First-principles data

* rutile SnO2 [P42/mnm], H on O's site: DD-RSH-CAM distance from the H atom to its nearest neighbour, Sn (charge +1) 2.13 Å, displacement of the H atom from the lattice site (charge +1) 0.02 Å